| Formula | Symmetry | System | Method | Remark | Result |
|---|---|---|---|---|---|
| ZnB4Sn | Pmmm | at 4 GPa | optB88-vdW | - | D(E) averaged from about 0.2 eV below to about 0.2 eV above EF 0.237 states/eV per atom |
| TiWO₅ | Amm2, #38 | +3% (010) biaxial strain | PBE | doubtful: the cell's symmetry or starting geometry may have kept it from a lower structure | D(E) averaged from about 0.2 eV below to about 0.2 eV above EF 0.092 states/eV per atom |
| AuGaSe2 | P3m1 | - | PBE | - | D(E) averaged from about 0.2 eV below to about 0.2 eV above EF 0.245 states/eV per atom; mean magnitude of the group velocity on the Fermi surface 3.694 10⁵ m/s |
| dizirconium silicide (Zr₂Si) | I4/mcm, #140 | at the lattice parameters of Zr₂Ga | PBE | - | D(E) averaged from about 0.2 eV below to about 0.2 eV above EF 0.603 states/eV per atom |